Calculated properties

Calculations on [Ti(H3SiO4)(OH)5]²⁻ dissolved in water (octahedral, singlet, ligand bound by 1 O, protonated at O ×3; ligand, in any protonation state: silicate) with ωB97M-V/SMD//B3LYP-D4 with no outer waters yield a Wiberg bond order from Ti to the ligand's O of 0.61, a lowest Wiberg bond order from Ti to hydroxide of 0.56 and a highest Wiberg bond order from Ti to hydroxide of 0.75.